NbSe2Br2 (C2/m) by HSE06 -> calculated band-gap energy 1.80 eV
hexagonal Dy(OH)3 (No. 176) by r2SCAN+rVV10 (remark: 4f levels left out) -> calculated band-gap energy 4.27 eV
delta-Ni2Si by r2SCAN -> calculated band-gap energy 0.00 eV; vs expt.: band gap = 0 eV (metallic, no gap)
As2Se5 (No. 43) by HSE06 -> calculated band-gap energy 2.39 eV